Calculated properties

Calculations on an O atom (bonded to 2 In and 2 Zn at 2.03 to 2.32 Å) in amorphous In-Ga-Zn oxide (In:Ga:Zn = 5:1:3) (defect-free, quenched sample 5) with DFT (r2SCAN) (remark: such values missed their lab check; a learned potential made the glass) yield a quadrupole coupling C_Q of ¹⁷O of 4.35 MHz and a field-gradient asymmetry η of 0.41.
With PBEsol ΔSCF on HSE06 geometries, we obtain for an O atom (bonded to 1 H at 1.03 Å and 3 Ga at 1.92 to 2.17 Å; bonded to the added H; 5.6 Å into the β-Ga2O3 from the interface) at an O vacancy with added 2 H (charge +4; 2.5 Å into the β-Ga2O3 from the interface) in a stack of amorphous Al2O3 film on a β-Ga2O3(-201) substrate (remark: atoms' shifts narrowly missed their lab check; one small model of the interface; the glass has partly ordered; includes a wider rearrangement of the stack; atoms move off their sites; the passivant doesn't stay bonded at the defect) a core-level O 1s binding-energy shift (relative to the mean line inside the β-Ga2O3 without the defect) of 2.63 eV, an initial-state part of the O 1s shift (relative to the mean line inside the β-Ga2O3 without the defect) of 2.20 eV and a final-state (screening) part of the O 1s shift (relative to the mean line inside the β-Ga2O3 without the defect) of 0.43 eV.
Calculations on the post-reaction complex of the gas-phase protolysis MoH(O)2I + H2 → MoH2(O)2 + HI (singlet state) with ωB97X-D3(BJ) yield an entropy at 298 K and 1 bar relative to the separated reactants of -113.0 J/(mol K) and a total Hirshfeld charge on the first reactant's atoms of 0.03 e.
With BEEF-vdW on rev-vdW-DF2 geometries, we obtain for an ordered monolayer of the sulfonic acid C18H38O3S (R-SO3H → RSO3* + H*, R = octadecyl, H* on a surface anion) on bare AlN(10-10) (remark: not checked against measurements; a small difference, which magnifies errors) a reaction energy per added molecule (on going from 2.59 to 3.24 per nm², negative if favourable) of -6.5 eV and a reaction energy per added molecule (on going from 3.24 to 4.32 per nm², negative if favourable) of -2.8 eV.